Simulation summary

1. Pd<sub>5</sub>In (R32, no. 155), substitutional zinc on the palladium site (next to 2 In and 10 Pd), 1 in 20: r2SCAN (remark: doubtful) density of states within about 0.4 eV of the Fermi energy 0.620 states/eV per atom
2. TaC (tantalum carbide) (I4/mmm, no. 139), under -1.6% of biaxial strain in the (001) plane: r2SCAN+rVV10 density of states within about 0.4 eV of the Fermi energy 0.282 states/eV per atom
3. ScSi<sub>2</sub> (scandium disilicide) (C2/c, no. 15), substitutional lutetium on the scandium site, 1 in 16: PBEsol density of states within about 0.4 eV of the Fermi energy 0.395 states/eV per atom
4. YMgZn<sub>11</sub> (P1, no. 1), far pair: r2SCAN density of states within about 0.4 eV of the Fermi energy 0.223 states/eV per atom, binding energy E<sub>b</sub> of the defect pair (negative for attraction) -0.027 eV